Calculated properties

We ran SevenNet-0+D3(BJ) (machine-learned potential) on GeSiN2O (space group No. 9) (ordered Cc structure with 43% unlike-atom pairs) and found that its ΔE relative to the P21 configuration is 5.109 meV atom⁻¹.
When ordered Si0.5Ge0.5O2 (space group No. 1) is calculated with RPBE+D3 (remark: doubtful: it includes the strain energy of another functional's geometry), the ΔE relative to the P21 configuration is -23.96 meV atom⁻¹.